| Compound | System | Theory | Remark | Result |
|---|---|---|---|---|
| gas-phase reaction Rh(MeCp)(chd) + NH3 → Rh(NH2)(chd) + MeCpH | chd: 1,3-cyclohexadiene | ωB97M-V//PBE0-D3(BJ) | not checked against measurements | enthalpy of reaction at 298 K 206.5 kJ mol⁻¹; Δ_rG (298 K, 1 bar) 193 kJ mol⁻¹; Δ_rG (500 K, 1 bar) 182 kJ mol⁻¹; Δ_rG (700 K, 1 bar) 172 kJ mol⁻¹ |
| gas-phase reaction SiH2(CH3)2 → SiH(CH3)2 + H | - | RPBE//PBE0-D3(BJ) | not checked against measurements | enthalpy of reaction at 298 K 358.5 kJ mol⁻¹ |
| gas-phase reaction ZrH4 + HF → ZrH3F + H2 | - | PBE0-D3(BJ) | not checked against measurements | enthalpy of reaction at 298 K -235.8 kJ mol⁻¹; entropy of reaction at 298 K and 1 bar -9 J/(mol K) |
| the gas-phase reaction Al(CH3CH(CH2)CH3)3 → Al(CH3CH(CH2)CH3) + CH3CH(CH3)CH2CH2CH(CH3)CH3 | - | r2SCAN+rVV10//PBE0-D3(BJ) | not checked against measurements | enthalpy of reaction at 298 K 157.7 kJ mol⁻¹ |
| gas-phase reaction Si(NMe2)3(OtBu) → Si(NMe2)3(OH) + Me2C=CH2 | - | r2SCAN-D4//PBE0-D3(BJ) | not checked against measurements | enthalpy of reaction at 298 K 62.4 kJ mol⁻¹ |
| gas-phase reaction SeH(NCO) → Se + HNCO | - | CCSD(T)//PBE0-D3(BJ) | not checked against measurements | enthalpy of reaction at 298 K 89.4 kJ mol⁻¹ |
| the gas-phase reaction SiCl(CH3)3 + Si(OH)2(OSiH3)2 → Si(CH3)3(OSi(OH)(OSiH3)2) + HCl | second reactant: a molecular model of a geminal silanol; surface modeled: silica | r2SCAN-D4//ωB97X-D3(BJ) | not checked against measurements | ΔH_rxn at 298 K -17.4 kJ mol⁻¹ |
| the gas-phase reaction Al(CH3CH(CH2)CH3)2(CH3O) → Al(CH3CH(CH2)CH3)2 + CH3O | - | CCSD(T)//PBE0-D3(BJ) | not checked against measurements | enthalpy of reaction at 298 K 490.1 kJ mol⁻¹ |
| gas-phase reaction PH2(OSiMe3) → PH + SiMe3(OH) | - | PBE0-D3(BJ) | not checked against measurements | enthalpy of reaction at 298 K 212.3 kJ mol⁻¹; entropy of reaction at 298 K and 1 bar 150 J/(mol K) |
| gas-phase reaction HfCl3(OMe) → HfHCl3 + HCHO | - | r2SCAN-D4//PBE0-D3(BJ) | not checked against measurements | enthalpy of reaction at 298 K 298.0 kJ mol⁻¹ |
| Ga(C₂H₅)₃ + Si₂H₆ → GaH(C₂H₅)₂ + CH₃CH₂SiH₂SiH₃ (gas-phase ligand exchange) | - | r2SCAN-D4//ωB97X-D3(BJ) | not checked against measurements | ΔH_rxn at 298 K -11.4 kJ mol⁻¹ |
| gas-phase reaction CH3NCHC(CH2)OH → CH3NCHCCH + H2O | - | PBE0-D3(BJ) | not checked against measurements | enthalpy of reaction at 298 K 178.5 kJ mol⁻¹; entropy of reaction at 298 K and 1 bar 169 J/(mol K) |
| gas-phase reaction Si(CH3)2(N(CH3)2)2 + Si(O)(OSiH3)3 → Si(CH3)2(N(CH3)2)(N(CH2)(CH3)) + Si(OH)(OSiH3)3 | second reactant: a molecular model of a non-bridging oxygen, which is an Si-O radical; surface modeled: silica | r2SCAN-D4//ωB97X-D3(BJ) | not checked against measurements | ΔH_rxn at 298 K -129.4 kJ mol⁻¹ |
| the gas-phase abstraction SiH2Cl2 + SiH3 → SiH2Cl + SiH3Cl | - | PW6B95-D3(BJ)//ωB97X-D3(BJ) | - | ΔH_rxn at 298 K 4.4 kJ mol⁻¹ |
| the gas-phase reaction Rh(dmap)3 + H2 → RhH(dmap)2 + Hdmap | dmap: 1-dimethylamino-2-propoxo | PBE0-D3(BJ) | not checked against measurements | enthalpy of reaction at 298 K -31.7 kJ mol⁻¹; entropy of reaction at 298 K and 1 bar 124 J/(mol K) |
| the gas-phase reaction WOBr → WO + Br | - | RPBE//PBE0-D3(BJ) | not checked against measurements; spin-orbit coupling is treated only roughly; a ground state's spin is unsure | enthalpy of reaction at 298 K 367.0 kJ mol⁻¹ |